Simulation summary

revTPSS gives a neutral V_Re center in rhombohedral lithium iridium rhenium oxide (Li2IrReO6) in R-3 (40 atoms per supercell, pure elements as reference) (remark: doubtful: it includes the strain energy of another functional's geometry) a formation enthalpy of 7.38 eV.
revPBE gives a neutral C_i center in trigonal GeSi4C in P3m1 (24 atoms per supercell, pure elements as reference) (remark: doubtful: it includes the strain energy of another functional's geometry) a formation enthalpy of 2.69 eV.
vdW-DF predicts that a neutral V_Sc center (site 2 of 2) in tetragonal ordered Sc0.75In0.25N in P4/mmm (32 atoms per supercell, pure elements as reference) (remark: doubtful: it includes the strain energy of another functional's geometry) has a formation enthalpy of 9.00 eV.
DFT-LDA gives a neutral V_N center (site 2 of 5) in hexagonal ordered Sc0.625Al0.375N in P-6m2 (48 atoms per supercell, pure elements as reference) (remark: doubtful: it includes the strain energy of another functional's geometry) a formation enthalpy of 4.49 eV.
SevenNet-l3i5+D3(BJ) (machine-learned potential) gives a neutral Sb_As center in monoclinic Ga3As2Sb in Cm (30 atoms per supercell, pure elements as reference) a formation enthalpy of 0.53 eV.
PBEsol+D3(BJ) gives a neutral P vacancy in AlP in Imm2 (under -1% of biaxial strain in the (110) plane, 32-atom cell, Al-rich) (remark: doubtful: it includes the strain energy of another functional's geometry) a formation enthalpy of 3.26 eV.
LAK gives a neutral Mn_Si center in cubic manganese silicide (Mn3Si) in Fm-3m (Mn-rich limit, 32-atom supercell) (remark: doubtful: it includes the strain energy of another functional's geometry) a formation enthalpy of 2.00 eV.
MACE-MPA-0 (machine-learned potential) predicts that a neutral Cu_i center in zincblende HfC (Hf-rich limit, 32-atom supercell) has a formation enthalpy of -0.41 eV.